wurtzite aluminium nitride, B replacing Al paired with Ge replacing Al, charge 0, spin 1/2, about C1 symmetry, nucleus: N with 1 B at 1.58 Å, 2 Al at 1.93 to 1.95 Å and 1 Ge at 2.08 Å, 2.08 Å from the atom with the most spin by HSE06 (remark: this charge is never the stable one) → ¹⁴N HFC principal value Aii (lowest in magnitude) 86.6 MHz, principal component of A(¹⁴N) with the second-largest magnitude 87.0 MHz, A(¹⁴N) principal value (largest in magnitude) 118 MHz, core-polarization correction to the ¹⁴N Fermi-contact hyperfine coupling -9.14 MHz